DFT results

formula & system & functional & remark & result \\
\hline
N adatoms on the Ni-terminated (100) surface of δ-Ni$_{2}$Si (axes b < a < c) & supercell area of 1.05 nm² & RPBE//rev-vdW-DF2 & not checked against measurements; the surface itself rearranges & E$_{f}$ per adsorbate at 5.7 nm⁻² (average, referenced to N$_{2}$(g)) 0.77 eV \\
the reaction CH2C(O)O* → CH2* + CO2* on Ni(111) & - & optB88-vdW//rev-vdW-DF2 & not checked against measurements & reaction energy for separately adsorbed reactants and products 0.14 eV \\
amorphous 1:1:2 indium-gallium-zinc oxide & O atom (neighbours In at 2.11 Å (which has 4 O), Zn at 2.18 Å (4 O), Zn at 2.23 Å (5 O), In at 2.28 Å (5 O); 2.64 Å from the defect) at an O vacancy (charge +1; the missing O was bonded to 2 In and 1 Ga; nearest metals Ga at 1.8 Å, In at 2.2 Å, In at 2.2 Å, Ga at 3.3 Å and Ga at 3.5 Å) & LAK on r2SCAN geometries & not checked against measurements; a learned potential made the glass; it may ionize in a larger cell; this form is never the stable one in HSE06 & ¹⁷O a$_{iso}$ -60.4 MHz; principal ¹⁷O hyperfine coupling constant of smallest magnitude -50.9 MHz; principal ¹⁷O hyperfine coupling constant of intermediate magnitude -51.3 MHz; ¹⁷O HFC tensor principal value of greatest magnitude -79.1 MHz \\
nonpolar orthorhombic Pbcn polymorph of ZrO$_{2}$ at an Sn cation fraction of 25% & fully relaxed, single Zr$_{24}$Sn$_{8}$O$_{64}$ SQS & r2SCAN+rVV10 & not checked against measurements & energy relative to the polar orthorhombic Pca2_1 phase 9.2 meV per formula unit \\
the reaction CH3NCCH2* + O* → CH3NCCH* + OH* on Ru(10-11) & - & optB88-vdW//rev-vdW-DF2 & the same calculation in rev-vdW-DF2 missed its lab check & activation barrier with respect to the separately adsorbed reactants 1.53 eV \\
Al$_{2}$SiO$_{5}$ (amorphous) & one H2 molecule, static geometry at the minimum-energy site of one simulation cell, centre 2.68 Å from the closest atom of the guest-free glass, closest contact H···O = 2.50 Å & r2SCAN+rVV10 & a learned potential made the glass & overall charge on the molecule by Bader partitioning 0.00 e; molecular bond length 0.749 angstrom; largest atomic displacement u$_{max}$ (glass atoms only) 0.03 angstrom; deformation energy of the glass 0.01 eV \\
reaction NiCp(NO)(g) + 3 SiH2I2(g) → NiSi2(s) + SiI2(g) + 2 C2H2(g) + CO(g) + NH3(g) + 4 HI(g) & - & optB88-vdW//rev-vdW-DF2 & this method missed its lab check, putting depositions too far uphill & ΔE$_{rxn}$ (electronic) 5.22 eV; free energy change of the reaction at 200 °C, 1 bar of each gas 1.50 eV; free energy change of the reaction at 300 °C, 1 bar of each gas 0.78 eV; free energy change of the reaction at 400 °C, 1 bar of each gas 0.06 eV \\
single Fe adatom on a clean TiN(111) slab terminated by Ti & - & r2SCAN+rVV10 & this method missed its lab check on metal adatoms; functionals disagree on its spin; the slab's magnetism may be an artefact & ΔE$_{ads}$ from the free atom (negative = exothermic) -3.943 eV \\
a-SiBCN containing 8 at.% H (Si$_{28}$B$_{24}$N$_{54}$C$_{8}$H$_{10}$ cell) & reaction B-C + NH3 → B-NH2 + H-C of one molecule with one B-C bond, at one 1.64 Å bond picked for a low transition state and for a low product, with the attacked B bonded to 1 N and 2 C, and the leaving C to 2 B and 2 Si at angles of 91°, 117° and 121° to the bond & r2SCAN+rVV10 & the glass is a bond-switching model; this glass's gap and easiest reactions may be those of defects & zero-point energy correction to the pre-reaction complex energy (relative to the free gas and the empty glass) 0.18 eV; transition-state ΔZPE with respect to the free molecule and the bare glass 0.05 eV; ZPE correction to ΔE$_{rxn}$ (relative to the separated gas molecule and glass) 0.15 eV \\
a 2-atom Ti cluster on α-cristobalite SiO2(101) with 4.9 single silanols per nm² & unreacted with the surface & HSE06+D3(BJ)//r2SCAN+rVV10 & the same calculation in r2SCAN+rVV10 missed its lab check; may include a change of the surface itself; an atom lies within the surface; rests on an intact structure that is metastable against reacting with the surface; the flat form isn't level & energy of the heaped or upright form less the flat-lying form 1.65 eV \\
aqueous conversion of [Bi(C6H5N3)(H2O)8]³⁺ (tricapped trigonal prismatic, singlet, ligand bound by 1 ring N, protonated at ring N) to [Bi(C6H5N3)(H2O)6]³⁺ (capped trigonal prismatic, singlet, ligand bound by 1 ring N, protonated at ring N) & balanced by liquid water; ligand, in any protonation state: benzotriazole & r2SCAN-D4/SMD//B3LYP-D4 with no outer waters & not checked against measurements & standard Gibbs energy change (ΔG°, 25 °C) 8.4 kJ/mol \\
transition state of the gas-phase ligand exchange Ir(acac)(CO)2 + SiH2Cl2 → IrH(CO)2 + SiHCl2OC(CH3)(CHC(CH3)(O)) & singlet path; acac: acetylacetonate & ωB97X-D3(BJ) & - & forming Si–O bond length 1.97 angstrom; Mayer bond order (MBO) of the Si–O bond being formed 0.48 \\